Calculations on S1 Se3 Sn2 [#5] with DFT (PBEsol) yield an electron effective mass of 0.19 m_e.

Calculations on Be1 Cd4 S4 Se1 [#160] with r2SCAN meta-GGA yield an electron effective mass of 0.17 m_e.

With rMGGAC, we obtain for As1 K2 Mg2 P1 [#99] (1 + 1 superlattice) an electron effective mass of 0.28 m_e.

Calculations on BaMgC4 [Cmmm] with DFT-LDA yield an electron effective mass of 0.54 m_e.